{"formula": "trigonal AlAsGa3Sb3", "sg": "P3m1, trigonal", "case": "(0001)-plane biaxial strain: +2%", "xc": "optB88-vdW", "calculated band-gap energy [eV]": 0.00}